Calculated properties

Formula & Space group & System & Theory & Result \\
\hline
Ta2NbS6 & C2/m, no. 12 & (20-1) slab & r²SCAN+D4 & surface formation energy 0.1 J m⁻² \\
BiGeTe3 & P-31m, no. 162 & - & HSEsol & calculated minimum direct band gap 0.78 eV; calculated band gap with SOC 0.10 eV; density ρ 6.61 g/cm³; E_compound − E_competing phases -21 meV/atom \\